Calculations on Ta substituting for Ir at the Σ5 (310)[001] symmetric tilt grain boundary in IrAl with the CsCl structure (one solute atom per 0.85 nm²) with PBEsol (remark: not checked against measurements) yield a ΔW_sep per solute atom (Rice-Wang), solute at the most stable site of either fracture surface, negative for embrittlement of 0.16 eV.

Calculations on Ge at the Σ13 (320)[001] symmetric tilt grain boundary in fcc Cu (one solute atom per 0.69 nm²) with PBEsol (remark: only its sign in r2SCAN was checked against measurements) yield a Δ(2γ_int) per solute atom in the Rice-Wang model, solute in the as-cleaved position (negative = embrittling) of -0.58 eV.

With r²SCAN, we obtain for Pb at the coincidence interface of Cu(111) with β-Si3N4(0001) (one solute atom per 0.50 nm², matched at 9:1 surface cells, rotated by 0°, Si3N4 strained by -0.3% and -0.3%) (remark: this method missed its lab check; an idealized interface, with no sites tried inside the Si3N4; the conductor would break within itself first; the fracture surfaces are metastable) a solute-induced change in the work of separation per solute atom in the Rice-Wang model, solute on the Cu side after fracture (negative = embrittling) of -1.81 eV and a segregation-induced change in ideal work of fracture per unit area, solute ending up on the Cu fracture surface of -0.58 J/m^2.

Calculations on interstitial B in the coincidence interface between Ta-terminated WC-type TaN(0001) and Si-terminated NiSi2(111) (one solute atom per 0.88 nm², matched at 7:12 surface cells, rotated by 10.9°, TaN strained by -1% and -1%) with r²SCAN (remark: this method missed its lab check; an idealized interface, with no sites tried inside the TaN; the fracture surfaces are metastable; the host has moments that may be an artifact; the conductor would break within itself first; a host atom has crossed to the other face) yield a change in ideal work of separation per segregant atom, Rice-Wang thermodynamic model, segregant on the NiSi2 fracture surface (negative if embrittling) of 0.18 eV and a W_sep(segregated) − W_sep(clean) per unit area, solute on the NiSi2 fracture surface of 0.03 J/m^2.

Calculations on chlorine at the coincidence-lattice interface of iridium (111) with the nitrogen-terminated (0001) face of WC-type TaN (one solute atom per 1.02 nm², matched at 16:13 surface cells, rotated by 13.9°, TaN strained by 2.7% and 2.7%) with PBEsol (remark: the same calculation in r2SCAN missed its lab check; an idealized interface, with no sites tried inside the TaN; the fracture surfaces are metastable) yield a solute-induced change in the work of separation per solute atom in the Rice-Wang model, solute on the Ir side after fracture (negative = embrittling) of -2.71 eV.

With rev-vdW-DF2, we obtain for phosphorus at the coherent interface between copper (111) and bilayer hexagonal BN (one solute atom per 0.66 nm², matched at 1:1 surface cells, rotated by 0°, BN strained by 0.7% and 0.7%) (remark: the same calculation in r2SCAN missed its lab check; an idealized interface, with no sites tried inside the BN) a solute-induced change in the work of separation per solute atom in the Rice-Wang model, solute on the Cu side after fracture (negative = embrittling) of 0.03 eV.

Calculations on Cr at the Cu(111)/TiN(111) coincidence interface with N-terminated TiN (one solute atom per 0.66 nm², matched at 4:3 surface cells, rotated by 30°, TiN strained by -2.4% and -2.4%) with r²SCAN (remark: this method missed its lab check; an idealized interface, with no sites tried inside the TiN; the two sides sheared, so it depends on the coverage) yield a change in ideal work of separation per segregant atom, Rice-Wang thermodynamic model, segregant on the TiN fracture surface (negative if embrittling) of -1.06 eV and a W_sep(segregated) − W_sep(clean) per unit area, solute on the TiN fracture surface of -0.26 J/m^2.

Calculations on Ar at the Σ7 (321)[-111] symmetric tilt grain boundary in bcc Mo (one solute atom per 0.93 nm²) with PBEsol (remark: only its sign in r2SCAN was checked against measurements) yield a Δ(2γ_int) per solute atom in the Rice-Wang model, solute in the as-cleaved position (negative = embrittling) of -4.44 eV.

With PBEsol, we obtain for P-for-Al substitution at the coincidence-site-lattice interface of RuAl(110) with O-terminated α-quartz SiO2(0001) (one solute atom per 1.26 nm², matched at 10:6 surface cells, rotated by 0°, SiO2 strained by 1.1% and -1%) (remark: the same calculation in r2SCAN missed its lab check; an idealized interface, with no sites tried inside the SiO2; the partner has distorted; the interface was relaxed in a higher electronic state; the conductor would break within itself first; the fracture surfaces are metastable; the bare oxygen-rich face may have a lower form) a change in ideal work of separation per segregant atom, Rice-Wang thermodynamic model, segregant on the RuAl fracture surface (negative if embrittling) of -0.03 eV.

Calculations on P at the Cu(111)/Al-terminated wurtzite AlN(0001) coincidence interface (one solute atom per 0.72 nm², matched at 13:9 surface cells, rotated by 13.9°, AlN strained by -2.2% and -2.2%) with r²SCAN (remark: this method missed its lab check; an idealized interface, with no sites tried inside the AlN; the conductor would break within itself first; includes a transfer of charge that parted faces wouldn't have) yield a change in ideal work of separation per segregant atom, Rice-Wang thermodynamic model, segregant on the AlN fracture surface (negative if embrittling) of -1.56 eV and a W_sep(segregated) − W_sep(clean) per unit area, solute on the AlN fracture surface of -0.35 J/m^2.

With PBEsol, we obtain for Zn substituting for Al at the coincidence interface of Al-terminated θ-CuAl2(001) with TiN(001) (one solute atom per 0.72 nm², matched at 1:4 surface cells, rotated by 0°, TiN strained by 0.3% and 0.3%) (remark: the same calculation in r2SCAN missed its lab check; an idealized interface, with no sites tried inside the TiN) a change in ideal work of separation per segregant atom, Rice-Wang thermodynamic model, segregant on the CuAl2 fracture surface (negative if embrittling) of -0.26 eV.

With PBEsol, we obtain for interstitial O at the metastable form of the coincidence interface of Si-terminated NiSi2(111) with N-terminated TiN(111) (one solute atom per 0.88 nm², matched at 7:12 surface cells, rotated by 10.9°, TiN strained by -2.8% and -2.8%) (remark: the same calculation in r2SCAN missed its lab check; an idealized interface, with no sites tried inside the TiN; the clean interface may be only metastable; the fracture surfaces are metastable; a lower, rearranged form on a fracture surface isn't counted; the conductor would break within itself first) a change in ideal work of separation per segregant atom, Rice-Wang thermodynamic model, segregant on the NiSi2 fracture surface (negative if embrittling) of -1.42 eV.

With RPBE, we obtain for S on Sc sites at the coincidence-matched interface of N-terminated wurtzite AlN(000-1) with Al3Sc(111) (one solute atom per 1.16 nm², matched at 4:13 surface cells, rotated by 13.9°, AlN strained by 3.2% and 3.2%) (remark: the same calculation in r2SCAN missed its lab check; an idealized interface, with no sites tried inside the AlN; the conductor would break within itself first; the fracture surfaces are metastable) a change in ideal work of separation per segregant atom, Rice-Wang thermodynamic model, segregant on the Al3Sc fracture surface (negative if embrittling) of -1.11 eV.

Calculations on Ti solute at the Σ5(210)[001] STGB in bcc W (one solute atom per 0.90 nm²) with PBEsol (remark: only its sign in r2SCAN was checked against measurements) yield a Δ(2γ_int) per solute atom in the Rice-Wang model, solute in the as-cleaved position (negative = embrittling) of -0.19 eV.

Calculations on Pd segregant at the coincidence interface between Rh(111) and β-Si3N4(0001) (one solute atom per 1.56 nm², matched at 25:3 surface cells, rotated by 30°, Si3N4 strained by 2% and 2%) with PBEsol (remark: the same calculation in r2SCAN missed its lab check; an idealized interface, with no sites tried inside the Si3N4; the fracture surfaces are metastable) yield a solute-induced change in the work of separation per solute atom in the Rice-Wang model, solute on the Rh side after fracture (negative = embrittling) of 0.08 eV.

Calculations on Ni_Al at the Σ5 (310)[001] STGB in L1₂ Al3Sc (one solute atom per 1.06 nm²) with PBEsol (remark: not checked against measurements) yield a ΔW_sep per solute atom (Rice-Wang), solute at the most stable site of either fracture surface, negative for embrittlement of 0.40 eV.

With RPBE, we obtain for Cl at the (21-31) twin interface of hcp Ru (one solute atom per 0.93 nm²) (remark: only its sign in r2SCAN was checked against measurements) a ΔW_sep per solute atom (Rice-Wang), solute at the most stable site of either fracture surface, negative for embrittlement of -4.14 eV.

With RPBE, we obtain for P in place of an interfacial Al atom in the RuAl(110)/Ti(0001) coincidence cell (one solute atom per 1.26 nm², matched at 10:18 surface cells, rotated by 5.3°, Ti strained by -2.2% and -4.2%) (remark: the same calculation in r2SCAN missed its lab check; an idealized interface, with no sites tried inside the Ti; the conductor would break within itself first) a change in ideal work of separation per segregant atom, Rice-Wang thermodynamic model, segregant on the RuAl fracture surface (negative if embrittling) of -0.49 eV.

With RPBE, we obtain for Au at the coincidence interface of Mo(110) with bcc Ta(110) (one solute atom per 0.63 nm², matched at 9:8 surface cells, rotated by 19.5°, Ta strained by 1.1% and 1.1%) (remark: the same calculation in r2SCAN missed its lab check; an idealized interface, with no sites tried inside the Ta; an atom of the conductor has entered the other material) a solute-induced change in the work of separation per solute atom in the Rice-Wang model, solute on the Mo side after fracture (negative = embrittling) of -2.01 eV.

With PBEsol, we obtain for Pt at the coincidence interface of Cu(111) with Ta-terminated trigonal Ta2N(0001) (one solute atom per 0.72 nm², matched at 13:9 surface cells, rotated by 13.9°, Ta2N strained by -1.2% and -1.2%) (remark: the same calculation in r2SCAN missed its lab check; an idealized interface, with no sites tried inside the Ta2N; the conductor would break within itself first) a change in ideal work of separation per segregant atom, Rice-Wang thermodynamic model, segregant on the Ta2N fracture surface (negative if embrittling) of -0.23 eV.

With PBEsol, we obtain for Ge on the Cu site at the (112)[1-10] symmetric tilt grain boundary in θ-CuAl2 (one solute atom per 0.83 nm²) (remark: not checked against measurements; a lower, rearranged form isn't counted; the fracture surfaces are metastable) a ΔW_sep per solute atom (Rice-Wang), solute at the most stable site of either fracture surface, negative for embrittlement of -1.10 eV.

Calculations on W_Ni at the Σ11 (113)[1-10] symmetric tilt grain boundary in CaF2-type NiSi2 (one solute atom per 0.72 nm²) with r²SCAN (remark: not checked against measurements; the cut leaves faces that lie above the crystal's plain ones) yield a ΔW_sep per solute atom (Rice-Wang), solute at the most stable site of either fracture surface, negative for embrittlement of 0.70 eV, a segregation-induced change in ideal work of fracture per unit area, solute at its most stable site on either fracture surface of 0.16 J/m^2 and a fracture-surface segregation energy, lowest over the sites of both surfaces, relative to substitutional solute in bulk NiSi2 (negative = attractive) of -0.03 eV.

Calculations on interstitial O at the Σ5 (310)[001] symmetric tilt grain boundary in rock-salt TiN (one solute atom per 0.57 nm²) with r²SCAN (remark: not checked against measurements) yield a ΔW_sep per solute atom (Rice-Wang), solute at the most stable site of either fracture surface, negative for embrittlement of -1.63 eV, a segregation-induced change in ideal work of fracture per unit area, solute at its most stable site on either fracture surface of -0.46 J/m^2 and a surface segregation energy from an interstitial site in bulk TiN, solute at its most stable site on either fracture surface (negative if bound) of -6.45 eV.

With PBEsol, we obtain for Mg at the coincidence interface of Rh(111) with bcc Ta(110) (one solute atom per 0.75 nm², matched at 6:5 surface cells, rotated by 19.5°, Ta strained by -0.4% and -2.4%) (remark: the same calculation in r2SCAN missed its lab check; an idealized interface, with no sites tried inside the Ta; the conductor would break within itself first) a solute-induced change in the work of separation per solute atom in the Rice-Wang model, solute on the Ta side after fracture (negative = embrittling) of 0.39 eV.

Calculations on Si at the Σ3 (111)[1-10] symmetric tilt grain boundary in bcc Ta (one solute atom per 0.76 nm²) with r²SCAN (remark: only its sign was checked against measurements; the host has moments that may be an artifact) yield a Δ(2γ_int) per solute atom in the Rice-Wang model, solute in the as-cleaved position (negative = embrittling) of 0.27 eV and a segregation-induced change in ideal work of fracture per unit area, solute staying at its as-cleaved site of 0.06 J/m^2.

With PBEsol, we obtain for interstitial B at the coincidence interface of tetragonal MoSi2(110) with TiN(001) (one solute atom per 1.06 nm², matched at 6:12 surface cells, rotated by 1.7°, TiN strained by 2.7% and -3.8%) (remark: the same calculation in r2SCAN missed its lab check; an idealized interface, with no sites tried inside the TiN) a change in ideal work of separation per segregant atom, Rice-Wang thermodynamic model, segregant on the MoSi2 fracture surface (negative if embrittling) of 1.14 eV.

Calculations on interfacial Ta at coincident W(001)/TiN(001) (one solute atom per 0.80 nm², matched at 8:9 surface cells, rotated by 45°, TiN strained by -0.2% and -0.2%) with r²SCAN (remark: this method missed its lab check; an idealized interface, with no sites tried inside the TiN) yield a solute-induced change in the work of separation per solute atom in the Rice-Wang model, solute on the W side after fracture (negative = embrittling) of -0.50 eV and a segregation-induced change in ideal work of fracture per unit area, solute ending up on the W fracture surface of -0.10 J/m^2.

With r2SCAN+rVV10, we obtain for Ti at the coincidence interface of Cu(111) with two sheets of 2H-MoS2 (one solute atom per 1.04 nm², matched at 19:12 surface cells, rotated by 6.6°, MoS2 strained by -0.2% and -0.2%) (remark: the same calculation in r2SCAN missed its lab check; an idealized interface, with no sites tried inside the MoS2; includes a transfer of charge that parted faces wouldn't have) a change in ideal work of separation per segregant atom, Rice-Wang thermodynamic model, segregant on the MoS2 fracture surface (negative if embrittling) of 3.01 eV and a W_sep(segregated) − W_sep(clean) per unit area, solute on the MoS2 fracture surface of 0.46 J/m^2.

Calculations on tin at the coincidence-lattice interface of molybdenum (110) with the tantalum-terminated (0001) face of WC-type TaN (one solute atom per 1.05 nm², matched at 15:14 surface cells, rotated by 0.4°, TaN strained by 1.4% and -0.7%) with r²SCAN (remark: this method missed its lab check; an idealized interface, with no sites tried inside the TaN; the host has moments that may be an artifact) yield a solute-induced change in the work of separation per solute atom in the Rice-Wang model, solute on the Mo side after fracture (negative = embrittling) of -1.99 eV and a segregation-induced change in ideal work of fracture per unit area, solute ending up on the Mo fracture surface of -0.30 J/m^2.

With r²SCAN, we obtain for manganese substituting for cobalt at the Σ3 (112)[1-10] symmetric tilt grain boundary in fluorite CoSi2 (one solute atom per 1.04 nm²) (remark: not checked against measurements; the fracture surfaces are metastable; the host has moments that may be an artifact) a Δ(2γ_int) per solute atom in the Rice-Wang model, solute in the as-cleaved position (negative = embrittling) of -0.58 eV, a segregation-induced change in ideal work of fracture per unit area, solute staying at its as-cleaved site of -0.09 J/m^2 and a segregation energy at the free surface without solute redistribution after cleavage, zero at a substitutional site in bulk CoSi2 (negative = segregates) of -1.30 eV.

With RPBE, we obtain for Ta at the Σ9 symmetric tilt grain boundary with [1-10] tilt axis and (114) habit plane in fcc Ir (one solute atom per 1.25 nm²) (remark: only its sign in r2SCAN was checked against measurements; the parted cell's thin grains changed as it relaxed) a ΔW_sep per solute atom (Rice-Wang), solute at the most stable site of either fracture surface, negative for embrittlement of 0.10 eV.

With r²SCAN, we obtain for bromine segregated at the Cu(111)∥Ru(0001) coincidence interface (one solute atom per 0.72 nm², matched at 13:12 surface cells, rotated by 16.1°, Ru strained by -2.7% and -2.7%) (remark: this method missed its lab check; an idealized interface, with no sites tried inside the Ru; the conductor would break within itself first) a solute-induced change in the work of separation per solute atom in the Rice-Wang model, solute on the Cu side after fracture (negative = embrittling) of -3.80 eV and a segregation-induced change in ideal work of fracture per unit area, solute ending up on the Cu fracture surface of -0.85 J/m^2.